| formula | symmetry | method | result |
|---|---|---|---|
| ordered Ga0.5Al0.5GeSe | R3m | the study of doping limits (r2SCAN+rVV10, against HSE06's band edges) | p-type doping limit above the VBM -0.66 eV; E_CBM − E_pin for n-type doping 0.37 eV |
| CuBS2 | I-42d | the study of doping limits (r2SCAN+rVV10, against HSE06's band edges) | p-type doping limit above the VBM -0.81 eV; E_CBM − E_pin for n-type doping 1.46 eV |
| CsNdTe2 | R-3m | the study of doping limits (r2SCAN, against HSE06's band edges) | p-type doping limit above the VBM -0.43 eV; E_CBM − E_pin for n-type doping -0.89 eV |
| In6AlAs7 | Cm | the study of doping limits (r2SCAN+rVV10, against HSE06's band edges) | p-type doping limit above the VBM -0.47 eV; E_CBM − E_pin for n-type doping -0.96 eV |
| LiMg3Ga3Te8 | Pc | the study of doping limits (r2SCAN, against HSE06's band edges) | p-type doping limit above the VBM 0.78 eV; E_CBM − E_pin for n-type doping 0.90 eV; minimum of the electron and hole doping limits 0.78 eV |
| AgAuScInO4 | R3m | the study of doping limits (r2SCAN+rVV10, against HSE06's band edges) | p-type doping limit above the VBM -0.78 eV; E_CBM − E_pin for n-type doping 0.22 eV |
| rock-salt CaTe | Fm-3m | the study of doping limits (r2SCAN+rVV10, against HSE06's band edges) | p-type doping limit above the VBM -0.63 eV; E_CBM − E_pin for n-type doping -1.17 eV; max(n-type doping limit below CBM, p-type doping limit above VBM) -0.63 eV |
| MgSe | Pm-3n | the study of doping limits (r2SCAN, against HSE06's band edges) | p-type doping limit above the VBM -0.35 eV |
| tetragonal SrTiO3 | - | the study of doping limits (r2SCAN, against HSE06's band edges) | p-type doping limit above the VBM 1.07 eV; E_CBM − E_pin for n-type doping -1.17 eV |
| ordered ZrNiGe0.75Si0.25 | P-43m | the study of doping limits (r2SCAN+rVV10, against HSE06's band edges) | p-type doping limit above the VBM -0.30 eV; E_CBM − E_pin for n-type doping -0.93 eV |
| ordered HgTe0.2S0.8 | I-4 | the study of doping limits (r2SCAN+rVV10, against HSE06's band edges) | p-type doping limit above the VBM 0.09 eV; E_CBM − E_pin for n-type doping -0.92 eV |
| RbKBiNbO6 | Pc | the study of doping limits (r2SCAN, against HSE06's band edges) | p-type doping limit above the VBM 1.67 eV; E_CBM − E_pin for n-type doping -1.14 eV |